Computed values

Ag4Al3 (space group I4mm), +1.2% biaxial strain parallel to (001) | mBEEF | calculated band-gap energy: 0.0 eV